We ran LDA (VWN) on Ga1 Na1 Se2 [#164] and found that its conduction-band effective mass is 0.37 m_e. We ran r2SCAN+D3(BJ) on Hg3 S2 Se2 Te2 Zn3 [#8] and found that its conduction-band effective mass is 0.06 m_e.